the (001) FeSi-type PtAl surface (4.9 Å thick layer) was studied in DFT (PBE), where its WF equals 4.70 eV.

The (101) surface of BaFe2P2 (I4/mmm) (14.5 Å film) was studied in revPBE (remark: doubtful), where its WF equals 4.05 eV.

the (110) Ti$_2$AuCu surface (P4mm) (9.0 Å thick layer) was studied in DFT (PBEsol), where its WF equals 4.50 eV.

Within DFT (PBEsol), a film with its surfaces parallel to the (001) planes of CaSi (about 8 Å thick, with lanthanum in place of the outermost calcium) is found to have a WF of 2.66 eV.